First-principles data

Q: What does DFT-r2SCAN give for AlLaN2 in Pnma?
A: The heat of formation is -1.47 eV/atom.